LAK on r2SCAN geometries run on a-InZnO (In:Zn = 1:1), O atom (neighbours Zn at 1.92 Å (which has 4 O), Zn at 2.07 Å (4 O), In at 2.11 Å (5 O), In at 2.43 Å (5 O); 2.37 Å from the defect) at interstitial H (charge -1; as H on metal; nearest metals In at 1.8 Å, In at 1.9 Å, Zn at 2.9 Å, Zn at 3.0 Å and Zn at 3.2 Å) (remark: such values missed their lab check; a learned potential made the glass; usually not the lowest form at this charge) finished: electric quadrupole coupling constant C_Q of the O-17 nucleus = 4.83 MHz, EFG tensor asymmetry = 0.69
LAK on r2SCAN geometries run on amorphous Ga-Zn oxide (Ga:Zn = 1:5), O atom (bonded to 1 Ga and 3 Zn at 1.94 to 2.05 Å), defect-free, quenched sample 3 (remark: such values missed their lab check; a learned potential made the glass) finished: electric quadrupole coupling constant C_Q of the O-17 nucleus = -2.45 MHz
LAK on r2SCAN geometries run on a-GaZnO (Ga:Zn = 2:1), O atom (bonded to 2 Ga and 1 Zn; 2.80 Å from the defect) at an O vacancy holding two H (charge +2; as one H on metal and a hydroxyl; the missing O was bonded to 2 Ga and 1 Zn; nearest metals Ga at 1.8 Å, Ga at 1.9 Å, Zn at 3.2 Å, Ga at 3.4 Å and Ga at 3.5 Å) (remark: such values missed their lab check; a learned potential made the glass) finished: electric quadrupole coupling constant C_Q of the O-17 nucleus = 3.69 MHz
LAK on r2SCAN geometries run on amorphous In-Zn oxide (In:Zn = 1:2), O atom (bonded to 2 In and 2 Zn at 1.93 to 2.23 Å) (the higher in coupling of 2 such), defect-free, quenched sample 7 (remark: such values missed their lab check; a learned potential made the glass; the sign means little, as η is near 1) finished: electric quadrupole coupling constant C_Q of the O-17 nucleus = 2.96 MHz
LAK on r2SCAN geometries run on a-InZnO (In:Zn = 1:5), O atom (bonded to 1 In and 3 Zn; 2.98 Å from the defect) at interstitial H (charge +1; as a hydroxyl; nearest metals Zn at 2.4 Å, Zn at 2.4 Å, Zn at 2.5 Å, Zn at 2.6 Å and Zn at 2.7 Å) (remark: such values missed their lab check; a learned potential made the glass; includes a lasting rearrangement of the glass) finished: electric quadrupole coupling constant C_Q of the O-17 nucleus = 2.37 MHz
HSE06 on r2SCAN geometries run on amorphous In2O3, O atom (bonded to 4 In; 2.58 Å from the defect) at interstitial H (charge -1; as H on metal; nearest metals In at 1.8 Å, In at 2.0 Å, In at 2.9 Å, In at 3.1 Å and In at 3.1 Å) (remark: such values missed their lab check; a learned potential made the glass; usually not the lowest form at this charge; includes a lasting rearrangement of the glass) finished: electric quadrupole coupling constant C_Q of the O-17 nucleus = 1.87 MHz
LAK on r2SCAN geometries run on amorphous InGaZnO_x (In/Ga/Zn molar ratio 2/3/1), O atom (bonded to 1 In and 2 Ga at 1.88 to 2.15 Å), defect-free, melt-quenched sample 8 (remark: such values missed their lab check; a learned potential made the glass) finished: electric quadrupole coupling constant C_Q of the O-17 nucleus = 5.09 MHz
LAK on r2SCAN geometries run on a-InGaO (In:Ga = 1:5), O atom (bonded to 1 In and 2 Ga at 1.83 to 2.14 Å) (the higher in coupling of 2 such), defect-free, melt-quenched sample 5 (remark: such values missed their lab check; a learned potential made the glass) finished: electric quadrupole coupling constant C_Q of the O-17 nucleus = 4.86 MHz